We ran r2SCAN on Te substituting for P in Sc2HfP2 in P4/mbm (1 in 16) and found that its a-axis length is 7.055 angstrom, its unit cell dimension c is 3.645 angstrom, its mean distance between the dopant and its 9 nearest neighbours is 2.873 angstrom and its relative change in volume per atom is 1.758 %.

When Nb2V2N5 in Cm, no. 8 is calculated with PET-MAD-S 1.6 (machine-learned potential), the VRH shear modulus G is 135.0 GPa, the E_Hill is 337.3 GPa, the maximum zone-centre phonon frequency ω_max of the modelled cell is 694.9 cm⁻¹, the ΔE_mix vs. I4/m Nb4N5 and I4/m V4N5 is 25.76 meV atom⁻¹, the Poisson's ratio νH in the Hill approximation is 0.249 and the longitudinal acoustic velocity (polycrystalline average) is 7.946 km s⁻¹.

We ran LDA on the (010) surface of Cu7Zn2Ga2 in Imm2 (16.2 Å film) and found that its mean density of states in a window of roughly ±0.2 eV centred on EF is 0.282 states/eV per atom.

We ran HSE06 on the L12 FePd3(3 1 1) surface in Pm-3m, no. 221 (5.8 Å thick layer) and found that its calculated electronic band gap is 0.00 eV. As measured, bulk FePd3 (Pm-3m) has a band gap of 0 eV (a metal, no gap).

When a neutral V_La center in La3MoO6 in R-3, no. 148 (40-atom cell, μi = μi(pure element)) is calculated with TM (remark: not the ground state; doubtful: it includes the strain energy of another functional's geometry), the energy of formation is 4.55 eV.

We ran PBEsol on the Ti3Co2Al(1 1 0) surface in P4/mmm, no. 123 (4.0 Å thick layer) and found that its average nearest-neighbor distance is 2.399 angstrom, its z_max − z_min of the slab's atomic positions is 2.202 angstrom and its shortest interatomic distance is 2.336 angstrom.

We ran r2SCAN on a neutral V_Sc center in Sc3Zr5N8 in R-3m, no. 166 (32-atom cell, μi = μi(pure element)) and found that its energy of formation is 4.00 eV.

When an As_Zn center in ZnWO4 in P2/c, no. 13 (substitution level 1/4) is calculated with HSE06 (remark: doubtful: it includes the strain energy of another functional's geometry), the substitution energy E_sub is 3.06 eV.

We ran TASK on the Cu3Al4(11-20) surface in R-3m, no. 166 (7.0 Å thick layer) and found that its mean density of states in a window of roughly ±0.2 eV centred on EF is 0.349 states/eV per atom.

We ran rev-vdW-DF2 on InGaSe2 in C2/m and found that its calculated electronic band gap is 0.37 eV.

We ran GAM on a neutral V_O center (next to 3 Pt) in a sheet of SnPt2O6 (27-atom cell, μi = μi(pure element)) (remark: doubtful: it includes the strain energy of another functional's geometry) and found that its energy of formation is 1.53 eV.

When YPt2Ge in P63/mmc, no. 194 is calculated with r2SCAN-L, the mean density of states in a window of roughly ±0.4 eV centred on EF is 0.400 states/eV per atom.

We ran HSEsol on SmSeO3Cl in Pnma, no. 62 and found that its calculated ε(lowest unoccupied) − ε(highest occupied) is 3.767 eV and its largest local magnetic moment (spin contribution) is 4.873 μB.

When Au4AgSn in C2/m, no. 12 is calculated with r2SCAN, the cell volume per atom is 18.4 Å³ per atom.

When a neutral V_S center (site 8 of 8) in MgHg2Zn5S8 in P3m1, no. 156 (48-atom cell, μi = μi(pure element)) is calculated with r2SCAN, the energy of formation is 4.07 eV.

When an As_Ge center in HfRh6Ge3P in P-6m2, no. 187 (substitution level 1/9) is calculated with r2SCAN+rVV10 (remark: doubtful: it includes the strain energy of another functional's geometry), the substitution energy E_sub is 0.14 eV.

We ran r2SCAN on a neutral Al vacancy (site 3 of 6) in Ti4NiAgAl6 in Imm2 (24-atom cell) and found that its average outward displacement of the defect's nearest neighbors is -0.002 angstrom and its largest atomic shift in the host crystal is 0.157 angstrom.

We ran PBEsol on the BaCaSb(1 0 0) surface in P4/nmm, no. 129 (4.9 Å thick layer) and found that its electron work function is 2.31 eV.

When a La_Y center in YZnNiGe2 in I-4m2, no. 119 (substitution level 1/5) is calculated with BEEF-vdW (remark: doubtful: it includes the strain energy of another functional's geometry), the substitution energy E_sub is -0.23 eV.

When the MgPtPd4(1 0 0) surface in Cmmm, no. 65 (7.8 Å thick layer) is calculated with PBEsol, the mean density of states in a window of roughly ±0.2 eV centred on EF is 1.186 states/eV per atom.

When YGa3Al2 in P-3m1, no. 164 is calculated with LDA (remark: doubtful: it includes the strain energy of another functional's geometry), the formation enthalpy is -0.36 eV atom⁻¹.

When a neutral V_Al center (site 1 of 2) in Sc2Al3N5 in Imm2, no. 44 (50-atom cell, μi = μi(pure element)) is calculated with r2SCAN, the energy of formation is 9.09 eV.

When In2Cu2BiSb in P-4m2, no. 115 is calculated with RPA@r2SCAN, the ΔE_mix vs. F-43m InCuSb and F-43m InCuBi is -4.103 meV atom⁻¹.

When a (10-10)-oriented slab of TaMoFe4 (with a thickness of about 8 Å) is calculated with PBEsol, the magnetic moment is 0.72 μB/atom.

We ran r2SCAN on a neutral Pd_i center in Ba4PdSeI2 in P2/m, no. 10 (calculated in a cell of 32 atoms) and found that its largest atomic shift in the host crystal is 0.476 angstrom.

We ran r2SCAN on a neutral V_P center (5-fold site) in In2PSb in P-1, no. 2 (calculated in a cell of 36 atoms) and found that its mean density of states in a window of roughly ±0.4 eV centred on EF is 0.299 states/eV per atom.

We ran r2SCAN on the GaAl4P4As(1 0 0) surface in Imm2, no. 44 (3.9 Å thick layer) and found that its ionisation energy is 6.15 eV.

We ran WC on Sn4Si3C in Cm, no. 8 and found that its mean density of states in a window of roughly ±0.4 eV centred on EF is 0.136 states/eV per atom.

We ran MACE-MPA-0+D3(BJ) (machine-learned potential) on Cs4BiSbO5 in Cm, no. 8 (remark: doubtful: the cell and its end members may not have kept one structure) and found that its ΔE_mix vs. Cm Cs4Sb2O5 and Cm Cs4Bi2O5 is -2.192 meV atom⁻¹.

We ran r2SCAN+rVV10 on a two-dimensional crystal of W2Mo3S5Se5 in Cm, no. 8 (number of layers: 2) and found that its calculated electronic band gap is 1.26 eV.

We ran MACE-MPA-0 (machine-learned potential) on Fe5Pt2Ni5 in C2/m, no. 12 and found that its formation enthalpy is -0.09 eV atom⁻¹.

When the FeBi2F8(0 1 0) surface in C2/m, no. 12 (11.0 Å thick layer) is calculated with HISS, the EA is 2.71 eV.